compound, symmetry, case, method, result, expt.
ScMoSbO6, P-1, -, r²SCAN, mean atomic volume 19.3 Å3/atom, -
Bi2Ga4O8(O2), Pnma, -, r2SCAN+rVV10, theoretical E_gap 3.03 eV, -
Na3MoN3(100) surface, Cmc21, -, r²SCAN, ionisation energy 2.57 eV, -
LiB3O5 (LBO), P21, (001) face, r²SCAN, specific surface energy 0.59 J m-2, -
YFeSi, P4/nmm, "double counting: fixed, bands: r2scan, kelvin: 600", r2SCAN+DMFT at 600 K with a fixed double counting, share of the density of states projected onto magnetic ions at the poorer gap edge in dynamical mean-field theory (0 if there is no gap or a wide band sets it) 0.00 %, -
AlPO4 (aluminum orthophosphate), C2/m, -, r²SCAN, density 2.29 g/cm³; energy relative to the most stable decomposition products 24 meV per atom; cohesive energy Ec 5.89 eV per atom, AlPO4 (P3121): density 2.57 g/cm³ (printed as specific gravity)
Mg11V5O16, R-3m, -, r2SCAN+U, E(lowest collinear) − E(spin spiral) 21.1 meV per magnetic atom; modulation period of the spiral spin structure 9 Å; canting angle from collinear alignment of the spin spiral's closest spins that rotate relative to each other 60 degrees; magnitude of the spin-spiral wave vector q 402 ° per nm, -
Ir2SiO7, R-3m, -, r2SCAN+rVV10, theoretical E_gap 0.41 eV, -
TiMnFeGa(210) surface, F-43m, -, r2SCAN+rVV10, vacuum work function 4.07 eV, -
HfN (hafnium(III) nitride), R-3m, (01-12) face, r²SCAN, vacuum work function 3.41 eV, HfN (Fm-3m): work function 3.7 eV
GaReI6, P-1, -, r2SCAN+rVV10, density 5.25 g/cm³; energy relative to the most stable decomposition products 69 meV per atom; cohesive energy Ec 2.71 eV per atom, -
CrOsO4, Pnc2, -, r2SCAN+U, density 8.26 g/cm³; energy relative to the most stable decomposition products 20 meV per atom, -